Computed values

ordered Mg<sub>0.5</sub>Zn<sub>0.5</sub>O (Pmc2<sub>1</sub>), Ba atom occupying a Mg lattice site, atomically ordered alloy by DD-RSH-CAM -> shortest Ba–O bond length, q = +2 2.34 angstrom, off-centre displacement of the Ba atom at charge +2 0.81 angstrom, shortest Ba–O bond length, q = +1 2.37 angstrom, off-centre displacement of the Ba atom at charge +1 0.15 angstrom, shortest Ba–O bond length, q = 0 2.40 angstrom, off-centre displacement of the Ba atom at charge 0 0.11 angstrom
zircon-type ZrSiO<sub>4</sub>, Ba atom occupying a Zr lattice site by DD-RSH-CAM -> shortest Ba–O bond length, q = 0 2.40 angstrom, off-centre displacement of the Ba atom at charge 0 0.07 angstrom, shortest Ba–O bond length, q = -1 2.40 angstrom, off-centre displacement of the Ba atom at charge -1 0.07 angstrom, shortest Ba–O bond length, q = -2 2.41 angstrom, off-centre displacement of the Ba atom at charge -2 0.00 angstrom
cubic SrTiO<sub>3</sub>, Ba atom occupying a Sr lattice site by DFT (r2SCAN) (remark: this charge state isn't settled) -> shortest Ba–O bond length, q = +2 2.64 angstrom, off-centre displacement of the Ba atom at charge +2 0.08 angstrom